First-principles data

(111) BaBi<sub>3</sub> surface (No. 221), d<sub>slab</sub> = 11.7 Å | TASK | mean density of states in a window of roughly ±0.2 eV centred on E<sub>F</sub>: 0.484 states/eV per atom
NaHS (R3m), (11-20) surface, 6.6 Å film | PBEsol | electron affinity χ: 2.27 eV